Computed values

PBEsol run on YPtPb (P-62m) finished: density = 12.32 g/cm³, states at Fermi level = 0.42 per eV per atom
r²SCAN run on ScNbFeAl3 (P6_3mc) finished: density = 4.73 g/cm³, cohesive energy = 4.70 eV/atom, states at Fermi level = 0.513 per eV per atom
r²SCAN run on Ni2AlSi (Fm-3m) finished: density = 6.42 g/cm³, energy above competing phases = 46 meV/atom, cohesive energy = 4.93 eV/atom, states at Fermi level = 0.28 per eV per atom
r2SCAN+rVV10 run on CoNi23Ga12Sb12 (C2/m) finished: density = 8.40 g/cm³, energy above competing phases = 52 meV/atom, cohesive energy = 4.20 eV/atom, states at Fermi level = 0.55 per eV per atom
r²SCAN run on La4IrCu2Si3HBr (P3m1) finished: density = 6.64 g/cm³, energy above competing phases = 42 meV/atom, cohesive energy = 4.96 eV/atom, states at Fermi level = 0.45 per eV per atom
r²SCAN run on CsBa2La18Cu32Au6 (R-3m) finished: density = 7.41 g/cm³, cohesive energy = 4.03 eV/atom, states at Fermi level = 0.651 per eV per atom
r²SCAN run on CsTa14W20Sb4 (P4/mmm) finished: density = 15.23 g/cm³, energy above competing phases = 33 meV/atom, cohesive energy = 7.35 eV/atom, states at Fermi level = 0.34 per eV per atom
r²SCAN run on TaW2Au (P4/nmm) finished: density = 18.64 g/cm³, cohesive energy = 6.84 eV/atom, states at Fermi level = 0.657 per eV per atom
r2SCAN+rVV10 run on aluminum arsenide (P4_2/mnm) finished: density = 3.56 g/cm³, energy above competing phases = 79 meV/atom, cohesive energy = 3.93 eV/atom [observed: AlAs (F-43m): cohesive energy = 3.78 eV per atom (bulk 3D crystal); AlAs (cubic, F-43m): density = 3.76 g/cm³ (300 K)]
r2SCAN+rVV10 run on Sr3TeS2 (P-3m1) finished: density = 4.16 g/cm³, energy above competing phases = 37 meV/atom, cohesive energy = 4.72 eV/atom
HSE06 run on RuAs (Pnma) finished: density = 9.80 g/cm³, energy above competing phases = -33 meV/atom
r2SCAN+rVV10 run on CsVS3 (Immm) finished: density = 3.11 g/cm³, energy above competing phases = 76 meV/atom, cohesive energy = 4.10 eV/atom
r2SCAN+rVV10 run on Ra2Ba2O(O2)3 (P2/m) finished: density = 6.98 g/cm³, energy above competing phases = 15 meV/atom, cohesive energy = 4.73 eV/atom
r2SCAN+rVV10 run on Mg10(CN2)9BrCl (P3m1) finished: density = 2.61 g/cm³, energy above competing phases = 22 meV/atom, cohesive energy = 5.39 eV/atom
r2SCAN+rVV10 run on Tl2CuVTe4 (Fddd) finished: density = 6.79 g/cm³, energy above competing phases = 83 meV/atom, cohesive energy = 3.23 eV/atom
r²SCAN run on Pb3Zr2TiO9 (P3m1) finished: density = 7.92 g/cm³, energy above competing phases = 34 meV/atom, cohesive energy = 5.96 eV/atom